First-principles data

crystal	symmetry	system	theory	remark	result
HfIrAl2	Cmcm	(010) surface, 9.6 Å film	DFT-HSE06	doubtful: it includes the strain energy of another functional's geometry	surface energy 2.03 J/m²
tetragonal La₂PtAu₃Al₄	P4̄m2	neutral Au(La) center, pure-element reservoirs, 30-atom supercell	r2SCAN+SOC	doubtful: it includes the strain energy of another functional's geometry	defect formation energy 3.57 eV
cubic HfPdCuGa	F4̄3m	(110) facet, 8.8 Å thick film	HLE17	-	work function 4.48 eV
rhombohedral Sc₂PbZrO₆	R3	Fe(Sc) center (site 2 of 2), on 1 of 8 sublattice sites	optPBE-vdW	-	net spin moment of the cell 5 μB; largest spin moment on one atom 3.939 μB
orthorhombic Cs₅Nb₂S₄Cl₉	Immm	Mo(Nb) center, on 1 of 4 sublattice sites	r2SCAN+D3(BJ)-ATM	doubtful	calculated widest gap near the Fermi level 1.284 eV
trigonal ZrTi₂Sn₂S₁₀	P3m1	neutral V(S) center (site 7 of 10), periodic cell with 45 atoms	DFT (LDA)	-	calculated widest gap near the Fermi level 0.287 eV; calculated gap between filled and empty levels 0.287 eV
monoclinic CsHgBrI₂	P2₁/m	(010) facet, 13.4 Å thick film	DFT-PBEsol	-	calculated smallest direct gap 2.278 eV
monoclinic Ca₆MgGa	C2/m	Zn(Ga) center, on 1 of 4 sublattice sites	DFT-HSE06	-	substitution energy 0.66 eV
orthorhombic Hf₂CoGe₂	Cmmm	Ni(Co) center, on 1 of 6 sublattice sites	DFT-HSE06	doubtful: it includes the strain energy of another functional's geometry	substitution energy -0.71 eV
tetragonal YZnNiGe₂	I4̄m2	(100) facet, 6.0 Å thick film	r2SCAN+rVV10	-	surface energy 1.61 J/m²
triclinic Pb₈S₅Se₃	P1̄	neutral Pb(Se) center (site 2 of 2), periodic cell with 32 atoms	DFT-HSE06	doubtful: the run may have ended in a false, metastable or unconverged electronic or spin state	calculated gap between filled and empty levels 0.000 eV
tetragonal TaNb₄Cu₄Si₄	I4/m	Zn(Cu) center, on 1 of 8 sublattice sites	DFT-r2SCAN	-	lattice constant a 10.18 Å; lattice constant c 3.602 Å; mean distance from the doped site to its 12 nearest neighbours 2.672 Å; change in volume per atom 0.582 %